First-principles data

1. Hf<sub>2</sub>ZrO in Cc, monoclinic, (021) surface plane: r2SCAN meta-GGA specific surface energy 1.9 J m-2
2. Ir<sub>6</sub>BeGa<sub>4</sub>Al in P4mm, tetragonal, (100) surface plane: r2SCAN meta-GGA specific surface energy 1.8 J m-2
3. ScHf<sub>5</sub>Pd<sub>16</sub>Si<sub>7</sub> in Pmm2, orthorhombic, (011) surface plane: r2SCAN meta-GGA specific surface energy 1.8 J m-2
4. Zn<sub>3</sub>(BO<sub>3</sub>)<sub>2</sub> (zinc orthoborate) in R-3c, rhombohedral, (01-12) surface plane: r2SCAN meta-GGA specific surface energy 0.6 J m-2
5. Ru2ZrSi in Fm-3m, (110) surface: r2SCAN meta-GGA specific surface energy 2.2 J m-2
6. CuZn<sub>23</sub>O<sub>24</sub> in Cmmm, orthorhombic, (021) surface plane: r2SCAN meta-GGA specific surface energy 1.0 J m-2
7. Ca<sub>6</sub>NiCu<sub>5</sub>As<sub>6</sub> in P-62m, hexagonal, (0001) surface plane, non-spin-polarized: r2SCAN meta-GGA specific surface energy 1.2 J m-2
8. Mg<sub>3</sub>V<sub>2</sub>O<sub>8</sub> (magnesium orthovanadate) in Cmce, orthorhombic, (120) surface plane: r2SCAN meta-GGA specific surface energy 1.1 J m-2
9. ordered Cu<sub>3</sub>Ta<sub>0.2</sub>Nb<sub>0.8</sub>S<sub>4</sub> in P-42m, tetragonal, (101) surface plane: r2SCAN meta-GGA specific surface energy 0.6 J m-2
10. MgBeSi<sub>2</sub>P<sub>4</sub> in I-4, tetragonal, (100) surface plane: r2SCAN meta-GGA specific surface energy 1.0 J m-2
11. La2NS in R-3m, (10-17) surface: r2SCAN meta-GGA specific surface energy 0.9 J m-2
12. CaCu<sub>2</sub>Se<sub>2</sub> in P-3m1, trigonal, (01-12) surface plane: r2SCAN meta-GGA specific surface energy 0.4 J m-2
13. CsBiO<sub>2</sub> in Pbcm, orthorhombic, (100) surface plane: r2SCAN+rVV10 specific surface energy 0.2 J m-2
14. Pt7IrO15F in R3, (2-1-16) surface: r2SCAN meta-GGA specific surface energy 1.5 J m-2
15. MoRu<sub>7</sub> in P-6m2, hexagonal, (0001) surface plane: r2SCAN meta-GGA specific surface energy 2.7 J m-2
16. Ca<sub>2</sub>MgTe<sub>3</sub> in C2/m, monoclinic, (131) surface plane: r2SCAN+rVV10 specific surface energy 0.4 J m-2